| formula | symmetry | theory | σ_SH (HSE06) [ħ/e S/cm] | σ_SH (HSE06, spin ∥ spin current) [ħ/e S/cm] |
|---|---|---|---|---|
| HfGeTe | No. 129 | HSE06, intrinsic part, bands filled at 300 K | -270 | 163 |